First-principles data

Formula & Symmetry & System & Theory & Surface formation energy [J/m^2] \\
\hline
Ni$_2$Zr & Fd-3m, cubic & (311) surface plane, spin-restricted & r2SCAN & 2.12 \\